At the r2SCAN meta-GGA level, TiNiPt2 (space group P4/mmm) shows a volume per atom of 13.9 Å^3/atom.